{"formula": "R-stacked bilayer of trigonal prismatic MoS2 with the top-layer anions directly above the bottom-layer metal atoms", "case": "stacking order: bottom → top, anions: uppercase", "xc": "optB86b-vdW", "remark": "not checked against measurements; sensitive to the choice of valence shells", "interlayer spacing between the facing atomic planes [Å]": 3.041}
{"formula": "R-stacked bilayer of trigonal prismatic WSe2 with the top-layer anions directly above the bottom-layer metal atoms", "case": "biaxial strain of -1%, stacking sequence read from the bottom up, capital letters denote anions", "xc": "r2SCAN+rVV10", "remark": "not checked against measurements", "interlayer spacing between the facing atomic planes [Å]": 3.305, "electrostatic potential step (vacuum above minus below) [mV]": -43.7, "interlayer shear mode of rigid layers [cm-1]": 13.5, "interlayer breathing mode of rigid layers [cm-1]": 24.2, "splitting of the top two valence bands at K [meV]": 49, "mean electrostatic potential at the upper layer's atoms minus the lower's [mV]": -41.9}